Crystal & Space group & Case & Theory & Result \\
\hline
NaCa$_2$C$_6$S$_2$ & P2$_1$/m, monoclinic & - & r2SCAN & D$_{calc}$ 2.36 g cm⁻³; energy relative to competing phases 22 meV per atom; E$_{coh}$ per atom 6.04 eV per atom; density of states at the Fermi energy 0.15 per eV per atom \\
TlBa$_4$Pb$_2$InO$_{12}$ & R-3, rhombohedral & - & r2SCAN+rVV10 & formation energy from the elements -1.90 eV per atom \\
NaSr2Ta3O9 & P-3c1 & - & r2SCAN, for the best-conducting or the mean polarisation & ħω_p of the lowest plasmon (most conductive polarisation or polarisation average) 2.14 eV \\
RbBiInF6 & F-43m & - & G0W0 from r2SCAN & band narrowing at E$_F$ from r2SCAN to G0W0 -1 %; G0W0 occupied bandwidth (r2SCAN starting point) 0.61 eV; G0W0 quasiparticle weight at the Fermi level (r2SCAN starting point) 0.53 \\
Mg$_3$N$_2$ (magnesium nitride) & Pbcn, orthorhombic & - & r2SCAN & ion-clamped dielectric constant (r²SCAN) 5.33 \\
VO$_2$ (vanadium oxide) & I4/m, tetragonal & - & r2SCAN+U & maximum magnetic moment on an individual atom 0.74 μB; magnetic polarization J 0.00 T; E(lowest non-FM order) − E(FM) -16 meV per magnetic atom \\
Sn2Se3 & R-3 & - & r2SCAN & formation energy from the elements -0.33 eV per atom \\
BaAg$_3$AuCd intermetallic & P-6m2, hexagonal & spin-orbit: if heavy & Ziman's formula (on r2SCAN's electron-phonon coupling, with PBEsol's spin-orbit correction) & temperature coefficient of the phonon-limited resistivity at 300 K (r2SCAN, with any spin-orbit correction) 0.339 % per K \\
Cu$_2$ZnO$_2$ (copper zinc oxide) & P4$_1$2$_1$2, tetragonal & - & HSEsol & calculated minimum direct band gap 1.77 eV; D$_{calc}$ 6.30 g cm⁻³; energy relative to competing phases 51 meV per atom \\
AlSi$_3$C$_3$N & P3m1, trigonal & - & HSE06 & calculated minimum direct band gap 4.89 eV \\
CuAlSi$_2$As$_4$ & Pc, monoclinic & - & r2SCAN & D$_{calc}$ 4.40 g cm⁻³; energy relative to competing phases 11 meV per atom; E$_{coh}$ per atom 3.77 eV per atom \\
RbBa3O2 & P21/m & (10-1) surface & r2SCAN & surface formation energy 0.14 J/m2 \\